First-principles data

## Cs2ThI6, film, in (111) orientation,, film thickness ~14 Å, plane indexed on the ordered lattice, Br replacing the outermost I atoms
PBEsol results
mean distance to the closest neighbouring atom: 3.146 Å
height difference Δz between the highest and lowest atoms: 9.961 Å
nearest-neighbour separation between a substitutional atom and the host film: 2.804 Å

## Al4PAs3(11-20) (No. 156), 4.0 Å thick layer
HSE06 results
mean distance to the closest neighbouring atom: 2.358 Å
distance between the top and bottom atomic planes of the slab: 2.458 Å
shortest nearest-neighbor distance: 2.292 Å

## Pd4Bi3 (I4/mmm), (101) surface, 3.5 Å film
PBEsol results
mean distance to the closest neighbouring atom: 2.706 Å
distance between the top and bottom atomic planes of the slab: 2.293 Å
shortest nearest-neighbor distance: 2.700 Å

## matlockite-type CeOCl(100), 4.0 Å thick layer
PBEsol results
mean distance to the closest neighbouring atom: 2.462 Å
distance between the top and bottom atomic planes of the slab: 3.147 Å
shortest nearest-neighbor distance: 2.241 Å

## TaPd2, film, in (001) orientation,, approximately 12 Å thick, with Ag on the outermost Pd sites
PBEsol results
mean distance to the closest neighbouring atom: 2.751 Å
height difference Δz between the highest and lowest atoms: 11.55 Å
nearest-neighbour separation between a substitutional atom and the host film: 2.866 Å

## Pd8SbTe2 (C2/m), (100) surface, 14.2 Å film
r²SCAN results
mean distance to the closest neighbouring atom: 2.678 Å
distance between the top and bottom atomic planes of the slab: 13.02 Å
shortest nearest-neighbor distance: 2.595 Å

## Ba2CuP2O8, film, in (001) orientation,, approximately 13 Å thick, with Se on the outermost O sites
PBEsol results
mean distance to the closest neighbouring atom: 1.847 Å
height difference Δz between the highest and lowest atoms: 13.82 Å
nearest-neighbour separation between a substitutional atom and the host film: 2.152 Å

## Ba3Au4Cu2(001) (No. 12), 8.7 Å thick layer
r²SCAN results
mean distance to the closest neighbouring atom: 2.816 Å
distance between the top and bottom atomic planes of the slab: 6.386 Å
shortest nearest-neighbor distance: 2.566 Å

## FeP4, film, in (110) orientation,, approximately 9 Å thick, with As on the outermost P sites
PBEsol results
mean distance to the closest neighbouring atom: 2.188 Å
height difference Δz between the highest and lowest atoms: 8.243 Å
nearest-neighbour separation between a substitutional atom and the host film: 2.269 Å

## ZnSeF(100) (No. 5), 10.2 Å thick layer
HSE06 results
mean distance to the closest neighbouring atom: 2.057 Å
distance between the top and bottom atomic planes of the slab: 7.713 Å
shortest nearest-neighbor distance: 1.868 Å

## Hf2NiC(110) (No. 63), 16.4 Å thick layer
r²SCAN results
mean distance to the closest neighbouring atom: 2.276 Å
distance between the top and bottom atomic planes of the slab: 15.88 Å
shortest nearest-neighbor distance: 2.076 Å

## RuCoNi(100) (No. 12), 20.9 Å thick layer
r²SCAN results
mean distance to the closest neighbouring atom: 2.478 Å
distance between the top and bottom atomic planes of the slab: 18.93 Å
shortest nearest-neighbor distance: 2.429 Å

## Au5Sn4(001) (No. 87), 6.1 Å thick layer
PBEsol results
mean distance to the closest neighbouring atom: 2.683 Å
distance between the top and bottom atomic planes of the slab: 4.857 Å
shortest nearest-neighbor distance: 2.619 Å

## Ga5P4Sb (I-4), (100) surface, 8.8 Å film
r²SCAN results
mean distance to the closest neighbouring atom: 2.382 Å
distance between the top and bottom atomic planes of the slab: 8.648 Å
shortest nearest-neighbor distance: 2.260 Å

## YbBr2(001) (No. 58), 10.6 Å thick layer
HSE06 results
mean distance to the closest neighbouring atom: 2.801 Å
distance between the top and bottom atomic planes of the slab: 8.803 Å
shortest nearest-neighbor distance: 2.747 Å

## Sc4AsTe3(100) (No. 139), 11.4 Å thick layer
r²SCAN results
mean distance to the closest neighbouring atom: 2.777 Å
distance between the top and bottom atomic planes of the slab: 9.411 Å
shortest nearest-neighbor distance: 2.618 Å

## Ru3Ga2Al(100) (No. 65), 6.3 Å thick layer
r²SCAN results
mean distance to the closest neighbouring atom: 2.563 Å
distance between the top and bottom atomic planes of the slab: 4.314 Å
shortest nearest-neighbor distance: 2.543 Å

## ErAg2In(110) (No. 225), 7.3 Å thick layer
PBEsol results
mean distance to the closest neighbouring atom: 2.918 Å
distance between the top and bottom atomic planes of the slab: 5.191 Å
shortest nearest-neighbor distance: 2.891 Å

## Cd2Zn3S5(100) (No. 5), 17.6 Å thick layer
HSE06 results
mean distance to the closest neighbouring atom: 2.348 Å
distance between the top and bottom atomic planes of the slab: 17.13 Å
shortest nearest-neighbor distance: 2.156 Å

## stannite Cu2CdGeS4(100), 8.2 Å thick layer
r²SCAN results
mean distance to the closest neighbouring atom: 2.239 Å
distance between the top and bottom atomic planes of the slab: 8.281 Å
shortest nearest-neighbor distance: 2.144 Å

## Ti2TaNb8, film, in (001) orientation,, film thickness ~12 Å, plane indexed on the ordered lattice, Zr replacing the outermost Nb atoms
PBEsol results
mean distance to the closest neighbouring atom: 2.715 Å
height difference Δz between the highest and lowest atoms: 11.63 Å
nearest-neighbour separation between a substitutional atom and the host film: 2.804 Å

## ZrPdAg(11-20) (No. 194), 9.4 Å thick layer
r²SCAN results
mean distance to the closest neighbouring atom: 2.696 Å
distance between the top and bottom atomic planes of the slab: 7.133 Å
shortest nearest-neighbor distance: 2.648 Å

## NbRh2Al3, film, in (110) orientation,, film thickness ~8 Å, plane indexed on the ordered lattice, Ag replacing the outermost Al atoms
PBEsol results
mean distance to the closest neighbouring atom: 2.542 Å
height difference Δz between the highest and lowest atoms: 6.975 Å
nearest-neighbour separation between a substitutional atom and the host film: 2.636 Å

## La2Co2Ge2N(010) (No. 12), 7.9 Å thick layer
r²SCAN results
mean distance to the closest neighbouring atom: 2.134 Å
distance between the top and bottom atomic planes of the slab: 6.115 Å
shortest nearest-neighbor distance: 1.709 Å

## CaScPt2Al (I-4m2), (100) surface, 10.4 Å film
r²SCAN results
mean distance to the closest neighbouring atom: 2.652 Å
distance between the top and bottom atomic planes of the slab: 8.531 Å
shortest nearest-neighbor distance: 2.456 Å

## Ge3As2P (No. 12), two-dimensional (2D) nanosheet, 2L
r2SCAN+D3(BJ) results
mean distance to the closest neighbouring atom: 2.390 Å
height difference Δz between the highest and lowest atoms: 11.59 Å
mean layer spacing: 6.787 Å

## TiBi2(101) (No. 140), 6.7 Å thick layer
r²SCAN results
mean distance to the closest neighbouring atom: 2.817 Å
distance between the top and bottom atomic planes of the slab: 5.267 Å
shortest nearest-neighbor distance: 2.681 Å

## SrRh2Al2(100) (No. 129), 4.3 Å thick layer
r²SCAN results
mean distance to the closest neighbouring atom: 2.529 Å
distance between the top and bottom atomic planes of the slab: 3.857 Å
shortest nearest-neighbor distance: 2.445 Å

## CaPdAgSi2, film, in (100) orientation,, approximately 10 Å thick, with Au on the outermost Ag sites
PBEsol results
mean distance to the closest neighbouring atom: 2.545 Å
height difference Δz between the highest and lowest atoms: 8.864 Å
nearest-neighbour separation between a substitutional atom and the host film: 2.424 Å

## Y2PTe(11-20) (No. 194), 10.1 Å thick layer
r²SCAN results
mean distance to the closest neighbouring atom: 2.808 Å
distance between the top and bottom atomic planes of the slab: 8.774 Å
shortest nearest-neighbor distance: 2.684 Å

## BaPdAs (P-6m2), (11-20) surface, 4.3 Å film
r²SCAN results
mean distance to the closest neighbouring atom: 2.642 Å
distance between the top and bottom atomic planes of the slab: 2.744 Å
shortest nearest-neighbor distance: 2.380 Å

## SrGeF (R-3m), (11-20) surface, 6.1 Å film
r²SCAN results
mean distance to the closest neighbouring atom: 2.454 Å
distance between the top and bottom atomic planes of the slab: 4.512 Å
shortest nearest-neighbor distance: 2.432 Å